Within r2SCAN+rVV10, a vacuum-separated HfO₂ (101) slab containing 12 cation planes and constructed from the non-centrosymmetric orthorhombic structure (space group Pca2_1) (polar axis c, with 3 H2O taken up on each face and 1 × (H⁺ taken off on the positive face and H⁺ added on the negative face) per 36 Å² cell) (remark: not checked against measurements) is found to have an avg. O bond length (O CN = 3, positive polar face) of 2.08 Å, an average Bader charge on O atoms bonded to 3 cations at the positively polarized surface of -1.32 e, a mean bond distance to the cation for 1-coordinate OH on the positively polarised face of 1.99 Å, an avg. Bader partial charge of OH (bound to 1 cation, positive polar surface) of -0.67 e, a mean metal–OH distance for OH bonded to 2 metal atoms at the positive polar face of 2.18 Å and an average Bader charge qB of OH bridging 2 cations on the positively polarised face of -0.69 e. a free-standing (101) film of 2 cation layers cut from tetragonal (P42/nmc) Hf0.5Zr0.5O2 (indexed on a 3.6 × 3.6 × 5.2 Å cell, Hf and Zr in alternate planes, bare) was studied in r2SCAN+rVV10 (remark: not checked against measurements), where its avg. O bond length (O CN = 3, lower-E_vac side) equals 2.22 Å, its mean Bader partial charge of O with cation coordination number 3 at the lower-vacuum-level termination equals -1.35 e, its avg. O bond length (O CN = 4, lower-E_vac side) equals 2.19 Å and its mean Bader partial charge of O with cation coordination number 4 at the lower-vacuum-level termination equals -1.32 e. Within r2SCAN+rVV10, an unsupported (001) thin film of brookite-phase TiO₂ with 6 cation layers (indexed on a 9.2 × 5.4 × 5.1 Å cell, with 5 HF taken up on each face per 50 Å² cell) (remark: not checked against measurements) is found to have an average surface M–O_3c bond length of 1.96 Å, an average Bader charge of surface O_3c of -1.17 e, a mean bond distance from surface OH to its 2 neighbouring cations of 1.99 Å, an average q_Bader of surface OH bound to 2 cations of -0.58 e, a mean Bader charge of surface H₂O species with no bonded cation neighbors of 0.07 e and a mean metal–ligand bond length of surface H₂O species attached to 1 metal centre of 2.00 Å. a vacuum-separated ZrO₂ (111) slab containing 3 cation planes and constructed from the non-centrosymmetric orthorhombic structure (space group Pca2_1) (polar axis c, in-plane lattice relaxed, with areas as cut, bare, faces named by its polarization as cut) was studied in r2SCAN+rVV10 (remark: not checked against measurements; the film left that phase as it relaxed, and what it became depends on the search), where its avg. O bond length (O CN = 3, positive polar face) equals 2.15 Å, its average Bader charge on O atoms bonded to 3 cations at the positively polarized surface equals -1.33 e, its avg. O bond length (O CN = 4, positive polar face) equals 2.20 Å and its average Bader charge on O atoms bonded to 4 cations at the positively polarized surface equals -1.35 e. Within r2SCAN+rVV10, a free-standing β-Ga₂O₃ (-201) slab (C2/m phase) with 6 cation layers (indexed on a 12.2 × 3.0 × 5.8 Å cell, at +2% biaxial strain, bare) (remark: not checked against measurements) is found to have an average surface M–O_3c bond length of 1.90 Å, an average Bader charge of surface O_3c of -1.26 e, an average surface M–O_4c bond length of 2.06 Å and an average Bader charge of surface O_4c of -1.31 e. Within r2SCAN+rVV10, the 11-cation-layer free-standing (11-20) slab of hexagonal wurtzite ZnO (P63mc) (bare) (remark: not checked against measurements) is found to have an average surface M–O_3c bond length of 1.89 Å and an average Bader charge of surface O_3c of -1.21 e. Within r2SCAN+rVV10, a free-standing (10-10) film of 6 cation layers cut from wurtzite (P63mc) AlN (2×1 cell, with 1 H2O taken up on each face per 31 Å² cell) (remark: not checked against measurements) is found to have an average surface M–O_3c bond length of 1.83 Å and an average Bader charge of surface O_3c of -1.71 e. an isolated Al₂O₃(100) slab of 6 cation layers built from the θ phase (C2/m) (indexed on a 11.8 × 2.9 × 5.6 Å cell, in-plane lattice relaxed, with areas as cut, bare) was studied in r2SCAN+rVV10 (remark: not checked against measurements), where its average surface M–O_3c bond length equals 1.86 Å and its average Bader charge of surface O_3c equals -1.66 e. Within r2SCAN+rVV10, a free-standing (110) film of 8 cation layers cut from cubic (fluorite, Fm-3m) CeO2 (with 4 H2O taken up on each face per 42 Å² cell) (remark: not checked against measurements) is found to have an average surface M–O_3c bond length of 2.23 Å, an average Bader charge of surface O_3c of -1.12 e, a mean metal–ligand bond length of surface OH species attached to 1 metal centre of 2.37 Å, an average Bader charge of surface OH bonded to 1 cation of -0.67 e, a mean bond distance from surface OH to its 3 neighbouring cations of 2.48 Å and an average q_Bader of surface OH bound to 3 cations of -0.66 e.